DFT results

Calculations on wurtzite CdO with HSE06 yield a calculated smallest direct gap of 1.118 eV. In the lab, CdO (Fm-3m) shows a smallest direct gap of 2.3 eV (approximate). With PBE, we obtain for strontium hafnium lead oxide (Sr2HfPbO6) (I4/m) (in the Sr2HfSnO6 lattice) a calculated smallest direct gap of 2.630 eV. With r2SCAN, we obtain for sodium cadmium antimonide (NaCdSb) (Pnma) (ε_biax = +1.6% in the (001) plane) a calculated smallest direct gap of 0.514 eV. Calculations on CsNaCl2 (Cmcm) with PBEsol yield a calculated smallest direct gap of 4.705 eV.